the study of doping limits (r²SCAN+rVV10, against HSE06's band edges) run on Ga2GeTe2 (space group P3m1) finished: n-type doping limit (E_CBM − EF) = 0.05 eV, p-type doping limit relative to the valence band maximum = -0.89 eV
the study of doping limits (r²SCAN+rVV10, against HSE06's band edges) run on Cu5Al25TeS39 (space group P1) finished: n-type doping limit (E_CBM − EF) = 0.57 eV, p-type doping limit relative to the valence band maximum = 0.79 eV, minimum of the electron and hole doping limits = 0.57 eV
the study of doping limits (r²SCAN+rVV10, against HSE06's band edges) run on Li₁₂HgCd₅S₁₂ (space group C2, no. 5) finished: n-type doping limit (E_CBM − EF) = 0.83 eV, p-type doping limit relative to the valence band maximum = 0.90 eV, minimum of the electron and hole doping limits = 0.83 eV
the study of doping limits (r²SCAN, against HSE06's band edges) run on Rh₆In₃SbS₄ (space group P2/m, no. 10) finished: n-type doping limit (E_CBM − EF) = 0.34 eV
the study of doping limits (r²SCAN, against HSE06's band edges) run on SrSiO₃ (space group Pm-3m, no. 221) finished: n-type doping limit (E_CBM − EF) = 0.60 eV, p-type doping limit relative to the valence band maximum = 0.87 eV
the study of doping limits (r²SCAN+rVV10, against HSE06's band edges) run on PbS (space group Cmcm, no. 63) finished: n-type doping limit (E_CBM − EF) = -0.04 eV, p-type doping limit relative to the valence band maximum = -0.11 eV
the study of doping limits (r²SCAN+rVV10, against HSE06's band edges) run on ordered MoTe₁.₅Se₀.₅ (space group R3m, no. 160) finished: n-type doping limit (E_CBM − EF) = -1.67 eV
the study of doping limits (r²SCAN, against HSE06's band edges) run on TaSbO₅ (space group P2₁/c, no. 14) finished: n-type doping limit (E_CBM − EF) = -1.19 eV
the study of doping limits (r²SCAN+rVV10, against HSE06's band edges) run on Cs₄GeTe₄ (space group P-43n, no. 218) finished: n-type doping limit (E_CBM − EF) = -0.06 eV
the study of doping limits (r²SCAN, against HSE06's band edges) run on NaAlTe₂ (space group I4/mcm, no. 140) finished: n-type doping limit (E_CBM − EF) = 0.83 eV
the study of doping limits (r²SCAN+rVV10, against HSE06's band edges) run on Ag₂CdGeTeSe₃ (space group Cm, no. 8) finished: n-type doping limit (E_CBM − EF) = 0.13 eV, p-type doping limit relative to the valence band maximum = 0.05 eV
the study of doping limits (r²SCAN+rVV10, against HSE06's band edges) run on RbAuCl₄ (space group C2/c, no. 15) finished: n-type doping limit (E_CBM − EF) = -0.25 eV
the study of doping limits (r²SCAN, against HSE06's band edges) run on HfSn2O6 (space group Pmmm) finished: n-type doping limit (E_CBM − EF) = -1.48 eV
the study of doping limits (r²SCAN+rVV10, against HSE06's band edges) run on Mg₂SnGe₅Se₁₂ (space group P312, no. 149) finished: n-type doping limit (E_CBM − EF) = -0.35 eV
the study of doping limits (r²SCAN+rVV10, against HSE06's band edges) run on SrZnAs2 (space group P21/m) finished: n-type doping limit (E_CBM − EF) = 0.32 eV
the study of doping limits (r²SCAN, against HSE06's band edges) run on Li₃La₈CuNb₄O₂₄ (space group P-1, no. 2) finished: n-type doping limit (E_CBM − EF) = 2.18 eV